Simulation summary

When Magnéli phase Ti4O7 is calculated with B3LYP, the calculated Eg^dir is 1.76 eV.
When calcite-type GaBO3 (space group R-3c) (geometry: r2SCAN) is calculated with QSGW, the calculated Eg^dir is 8.68 eV.